Simulation summary

Compound  Symmetry  Case  Functional  Remark  E_surf [J m-2]
orthorhombic CrN3Zr2  Immm  (001) surface plane, slab thickness = 9.3 Å  MACE-MPA-0 (machine-learned potential)  -  2.20
corundum-type In2O3  R-3c  (0001) surface, 4.9 Å film  SevenNet-l3i5 (machine-learned potential)  -  1.04
monoclinic GaPt2Si  P21/m  (001) surface plane, slab thickness = 6.2 Å  PET-MAD-S 1.6 (machine-learned potential)  -  1.27
tetragonal CoRhSi2Sr  I-4m2  (100) surface plane, slab thickness = 8.0 Å  HSE06 hybrid DFT  doubtful: it includes the strain energy of another functional's geometry  1.55
SrBiBS4  C2/m  (110) surface, 11.2 Å film  r2SCAN meta-GGA  doubtful: the cell, or its vacuum, may be too small for this result  0.36
Ba2Cu4Zn5  C2/m  (001) surface, 6.2 Å film  DFT (PBEsol)  -  0.83
rhombohedral Co3Fe2Ni2  R3m  (11-20) surface plane, slab thickness = 6.2 Å  r2SCAN+rVV10  doubtful: it includes the strain energy of another functional's geometry  2.76
rhombohedral Ge4Pd2Pt  R-3m  (10-11) surface plane, slab thickness = 13.5 Å  PET-MAD-S 1.6 (machine-learned potential)  -  0.80
monoclinic NiSe4V2  C2/m  (010) surface plane, slab thickness = 5.0 Å  SevenNet-l3i5 (machine-learned potential)  -  0.43
orthorhombic GeSc3Te2  Fddd  (001) surface plane, slab thickness = 12.0 Å  DFT-LDA  doubtful: it includes the strain energy of another functional's geometry  1.51
orthorhombic HKPd  Cmcm  (100) surface plane, slab thickness = 8.2 Å  DFT-LDA  doubtful: it includes the strain energy of another functional's geometry  0.35
trigonal AlMo2  P-3m1  (10-11) surface plane, slab thickness = 11.0 Å  HSE06 hybrid DFT  doubtful: it includes the strain energy of another functional's geometry  2.65
tetragonal AsLi2S4Tl  I-42m  (100) surface plane, slab thickness = 13.2 Å  PET-MAD-S 1.6 (machine-learned potential)  -  0.26
TiCu8  I4/mmm  (110) surface, 10.9 Å film  HSEsol  doubtful: it includes the strain energy of another functional's geometry  1.46
monoclinic AsCaZn  C2/m  (010) surface plane, slab thickness = 10.5 Å  r2SCAN meta-GGA  -  0.70
tetragonal CaPRh  I41md  (110) surface plane, slab thickness = 10.2 Å  r2SCAN meta-GGA  -  1.12